| Crystal | Space group | experiment | Method | Result |
|---|---|---|---|---|
| trigonal Mn-Fe-Ni-Ir compound Mn₂FeNi₆Ir₃ | P3̄m1, no. 164 | - | r²SCAN | density 12.39 g cm⁻³; decomposition energy (negative if stable) 47 meV atom⁻¹; cohesive energy of the solid 5.19 eV per atom; density of states at the Fermi energy 0.44 per eV per atom |
| orthorhombic Ag₂CdGeS₄ | Pna2₁, no. 33 | density 4.827 g/cm³ (orthorhombic, Pna2_1, X-ray density) | r²SCAN+rVV10 | density 4.84 g cm⁻³; decomposition energy (negative if stable) -12 meV atom⁻¹; cohesive energy of the solid 3.44 eV per atom |
| monoclinic LaWSbO₆ | P2₁/c, no. 14 | - | GGA-PBEsol | density 6.90 g cm⁻³; decomposition energy (negative if stable) 73 meV atom⁻¹ |
| hexagonal indium niobium oxide (In₄Nb₃O₆) | P6̄m2, no. 187 | - | r²SCAN+rVV10 | density 7.44 g cm⁻³; decomposition energy (negative if stable) 45 meV atom⁻¹; cohesive energy of the solid 5.61 eV per atom; density of states at the Fermi energy 0.23 per eV per atom |
| trigonal K₂Ba₅Mg₄Mn₈As₁₂ | P3̄m1, no. 164 | - | r²SCAN+rVV10 | density 4.59 g cm⁻³; decomposition energy (negative if stable) 127 meV atom⁻¹; cohesive energy of the solid 3.60 eV per atom; density of states at the Fermi energy 0.12 per eV per atom |
| tetragonal lithium samarium silicide (LiSmSi) | P4/nmm, no. 129 | - | vdW-DF-cx | density 5.00 g cm⁻³; decomposition energy (negative if stable) 36 meV atom⁻¹; density of states at the Fermi energy 0.32 per eV per atom |
| triclinic CsSc₁₂In₁₁Ta₄Se₃₆ | P1̄, no. 2 | - | r²SCAN+rVV10 | density 4.93 g cm⁻³; decomposition energy (negative if stable) 124 meV atom⁻¹; cohesive energy of the solid 4.53 eV per atom |
| trigonal magnesium zinc arsenide (MgZn₂As₂) | P3̄m1, no. 164 | - | r²SCAN+rVV10 | density 5.39 g cm⁻³; decomposition energy (negative if stable) -29 meV atom⁻¹; cohesive energy of the solid 2.69 eV per atom |